DFT results

1. O on C's site near the interface of SiO2 on the polar faces of 4H-SiC, 0.5 Å into the 4H-SiC from interface 1, the Si face, (0001), of 4H-SiC against SiO2, at a site bonded to 4 Si: HSE06 (remark: one site in one model; its depth differs with its charge; this method missed its lab check) fixed-geometry +2 → +1 level above the valence-band edge of 4H-SiC 2.36 eV, relaxation energy after the vertical transition from charge +2 to +1 0.86 eV, fixed-geometry +1 → +2 level above the valence-band edge of 4H-SiC 0.41 eV, relaxation energy after the vertical transition from charge +1 to +2 1.08 eV, ΔQ (+2/+1) 2.6 amu^½ Å